OH-terminated α-cristobalite SiO₂(101) with 4.9 OH nm⁻² as single silanols, reaction Si-O-H* + InMe3 → Si-O-InMe2* + CH4 (next cycle's ligand exchange; following O-H* + SiCl4 → O-SiCl3* + HCl and then O-SiCl3* + H2O → O-SiCl2(OH)* + HCl and then O-SiCl2(OH)* + H2O → O-SiCl(OH)2* + HCl and then O-SiCl(OH)2* + H2O → O-Si(OH)3* + HCl; the grafted Si is bonded to one O of the surface), in-plane supercell area of 1.63 nm² / transition-state theory on HSE06-D3(BJ)//r2SCAN+rVV10 with a ωB97M-V cluster correction (remark: r2SCAN+rVV10 missed its lab check on barriers) / log10 k for the surface reaction of the adsorbed reactant (k in s⁻¹, 300 °C) 6.6 / log10 k for the surface reaction of the adsorbed reactant (k in s⁻¹, 400 °C) 7.5
amorphous Si3N4 with 4.3 NH2 and 4.3 NH per nm², reaction N-H* + InMe3 → N-InMe2* + CH4 (first ligand exchange), in-plane supercell area of 1.16 nm² / transition-state theory on rev-vdW-DF2//r2SCAN+rVV10 (remark: r2SCAN+rVV10 missed its lab check on barriers; its edge-sharing tetrahedra may be unusually reactive; one patch of a glass that a learned potential made) / log10 k for the surface reaction of the adsorbed reactant (k in s⁻¹, 400 °C) 6.0